First-principles data

DFT (r2SCAN) gives Fe3YSr2O8 (P4/mmm, #123) a magnetic moment of 0.00 μB per atom. DFT (r2SCAN) predicts that AlSi6 (Pmma, #51) has a magnetic moment of 0.00 μB per atom. r2SCANh predicts that Y2O4 (C2/m, #12) has a magnetic moment of 0.00 μB per atom. DFT (r2SCAN) gives Cs2RuO4 (cesium ruthenate) (Pnma, #62) a magnetic moment of 0.00 μB per atom. r2SCAN+U predicts that VFe3O6 (Ibca, #73) (remark: the magnetic order is undecided) has a magnetic moment of 0.30 μB per atom. DFT (r2SCAN) predicts that Ni15Co8B6 (Fm-3m, #225) has a magnetic moment of 0.57 μB per atom. SCAN predicts that AlSiTe3 (P-31m, #162) has a magnetic moment of 0.00 μB per atom. r2SCAN+rVV10 predicts that InScSe3 (P-3m1, #164) has a magnetic moment of 0.00 μB per atom. r2SCAN+U predicts that Co2VO5 (Cc) has a magnetic moment of 0.00 μB per atom. DFT (r2SCAN) predicts that Fe2V5Si (Pn-3m, #224) has a magnetic moment of 0.37 μB per atom. r2SCAN+U gives MnLa2SrO6 (P63/mmc, #194) a magnetic moment of 0.00 μB per atom. r2SCAN+rVV10 predicts that Au3Mn2Sb3 (Imm2, #44) has a magnetic moment of 1.06 μB per atom.